Computed values

## InAl2P2As [P3m1]
optB88-vdW results
remark: doubtful
electron band mass: 0.12 mₑ

## LaLuAl2O6 [I-42m], pressure: 1.5 GPa
DFT-PBE results
electron band mass: 0.74 mₑ

## Mg2GeSiO6 [R3], +1% biaxial strain in the (0001) plane
DFT-r2SCAN results
electron band mass: 0.41 mₑ

## B-Ta2O5
DFT-r2SCAN results
electron band mass: 1.98 mₑ